Computed values

r²SCAN+U predicts that Cu2MgO4 (space group P2/m) has a shear modulus G of 36 GPa and an elastic modulus of 89 GPa.
HSE06 hybrid DFT gives Nb3I8 (space group P3m1) a calculated E_g^dir of 0.98 eV.
As measured, ScB2 (P6/mmm) has a resistivity of 55 μΩ cm. DFT (PBEsol) predicts that AlB2-type scandium diboride has a ρ(300 K) of 7.6 μΩ cm.
r2SCAN meta-GGA predicts that LuNiZnSi2 (space group I-4m2) has a volume of 15.1 Å³/atom.
r²SCAN's bands fitted to HSE06's (with spin-orbit coupling) gives KTl3Cu4O4 (space group Cm) (temperature: 300, bands: hse06, doping: 19) a band gap E_g used in the calculation (HSE06 including spin–orbit interaction, overlap counted as negative) of 1.40 eV.
r2SCAN meta-GGA gives V5Ga2C3 (space group R-3m) a mass per unit volume of 6.38 g/cm^3, a decomposition energy (negative if stable) of -1 meV/atom, a cohesive energy (E_coh) of 5.78 eV/atom and a density of states at the Fermi level of 0.51 per eV per atom.
r²SCAN+rVV10, harmonic predicts that Cd4Te3Se (space group P-43m) has a 1D u_rms(Te) at 298 K (r2SCAN+rVV10) of 0.133 angstrom.
r²SCAN+U predicts that Ti4GeV2O15 (space group C2/c) has a volume of 10.2 Å³/atom.
r2SCAN meta-GGA predicts that Pd3Te4 (space group Fd-3m) has a mass per unit volume of 7.76 g/cm^3, a decomposition energy (negative if stable) of 22 meV/atom, a cohesive energy (E_coh) of 3.39 eV/atom and a density of states at the Fermi level of 0.60 per eV per atom.
r²SCAN+rVV10 predicts that 2H-LiNbS2 has a mass per unit volume of 4.34 g/cm^3, a decomposition energy (negative if stable) of -66 meV/atom and a cohesive energy (E_coh) of 5.16 eV/atom.
HSE06 hybrid DFT gives NaInSn3Ge2 (space group P21212) a calculated E_g^dir of 0.67 eV.
r2SCAN meta-GGA gives YGaAl2 (space group P4/mmm) a ΔH_f of -0.46 eV/atom.
HSE06 hybrid DFT gives Rh2Th2O7 (space group Fd-3m) a net magnetic moment μ of 0.00 μ_B/atom.
Boltzmann equation in PET-MAD, on a structure that the potential relaxed and DFT didn't predicts that LaCdPO (space group R-3m) (temperature: 300) has an isotropic average of the lattice thermal conductivity κ_l at 300 K from MLP-based BTE calculations of 4.20 W m⁻¹ K⁻¹, a lattice thermal conductivity along the most conductive direction at 300 K from the Boltzmann transport equation with a machine-learned potential of 4.85 W m⁻¹ K⁻¹, a lattice thermal conductivity along the least conductive direction at 300 K (BTE, machine-learned potential) of 2.92 W m⁻¹ K⁻¹, a κ_L,max/κ_L,min at 300 K (MLIP, BTE) of 1.66, a direction-averaged LTC in the isotopically pure limit at 300 K (MLP-based phonon BTE) of 4.25 W m⁻¹ K⁻¹ and an avg. phonon linewidth/frequency (300 K, BTE, ML potential) of 2.65 %.
r²SCAN+rVV10 gives K2In2BiAs (space group P4/nmm) a mass per unit volume of 4.81 g/cm^3, a decomposition energy (negative if stable) of 121 meV/atom, a cohesive energy (E_coh) of 2.50 eV/atom and a density of states at the Fermi level of 0.30 per eV per atom.
r²SCANh predicts that Li2Sn2TeSe2 (space group R-3m) (remark: without LO-TO splitting) has a highest Γ-point phonon frequency of 313 cm-1.
r²SCAN with independent particles and HSE06's gap, at 633 nm gives Mg3Al4C4S (space group P63/mmc) (gap: HSE06, wavelength: 633, thickness: 500) a refractive index n at 633 nm (below the direct band gap) of 2.66 and a birefringence Δn at 633 nm for a photon energy below the direct gap of 0.162.
r2SCAN meta-GGA gives RbMgAlP2 (space group P2/m) (temperature: 300) a c-axis lattice thermal conductivity at 300 K from the Boltzmann transport equation with r2SCAN of 2.44 W m⁻¹ K⁻¹.
DFT-LDA gives LaRh3SiB (space group P-6m2) a net magnetic moment μ of 0.00 μ_B/atom.
r2SCAN meta-GGA predicts that KSc4SbS4 (space group P63/mmc) has a volume of 21.2 Å³/atom.
r2SCAN meta-GGA gives W3Be4C5 (space group P-6m2) a net magnetic moment μ of 0.00 μ_B/atom.
As measured, HfN (Fm-3m) has a work function of 3.7 eV. DFT (PBEsol) gives a (10-12)-oriented hafnium nitride surface (space group P63/mmc) a WF of 3.53 eV.
r²SCAN+rVV10 gives GaSi3Se (space group P-3m1) (temperature: 300) a directionally averaged lattice thermal conductivity κ_l at 300 K for a monoisotopic composition (Peierls–Boltzmann equation, r2SCAN) of 27.08 W m⁻¹ K⁻¹, a proportion of heat-carrying phonon scattering due to four-phonon interactions in an r2SCAN BTE calculation at 300 K of 7.7 % and a Λ at κ_cum/κ_L = 0.5 (r2SCAN phonon BTE, 300 K) of 101.5 nm.
r2SCAN meta-GGA gives Mg5Ga6O14 (space group P-1) a net magnetic moment μ of 0.00 μ_B/atom.